crystal, symmetry, case, theory, remark, theoretical electronic band gap [eV], measured
rhombohedral Bi2Te3, No. 167, -, r²SCAN, -, 0.59, Bi2Te3 (rhombohedral): band gap = 0.15 eV (approximate)
monoclinic WMo3P6Sb2, No. 8, -, OFR2, -, 0.00, -
rhombohedral WSiC2, No. 160, "+1.6% uniaxial strain along [1-100], other dimensions held", GGA-PBEsol, -, 0.00, -
tetragonal Co5Ga4Al, No. 123, +1.5% uniaxial strain along [110], HSE12s+SOC, -, 0.00, -
tetragonal ZrPd5Ag2, No. 139, -, r²SCAN, -, 0.00, -
Cu4Zn2SnGeSe8, C2, -, HSE06, -, 1.01, -
tetragonal GaIn2AlN4, No. 123, -, SCAN, -, 0.00, -
IrMn, P4/mmm, +2.4% shear strain between [110] and [001], BLYP+SOC, -, 0.00, -
orthorhombic Sc3SiS2, No. 71, -1% biaxial strain in the (001) plane, HSE06, -, 0.00, -
C22H32Te4, P-1, -, r²SCAN+D3(BJ)-ATM, -, 0.54, -
orthorhombic BiFeO3, -, at 2 GPa, HSE06, not the ground state, 1.98, -
rhombohedral Nb2V3Mo, No. 166, -2% biaxial strain in the (0001) plane, GGA-PBEsol, -, 0.00, -
monoclinic IrSn, No. 14, -, vdW-DF-C09, -, 0.00, -
tetragonal Te, No. 76, -, LDA, doubtful: the gap is so narrow that the bands may be crossed or inverted, 0.14, "Te (hexagonal, P3121): band gap = 0.33 eV"
In2Al2PAs3, Cmm2, +3% biaxial strain in the (001) plane, HSE03, -, 1.43, -
orthorhombic Ta2Zn, No. 69, +1% uniaxial strain along [010], WC, -, 0.00, -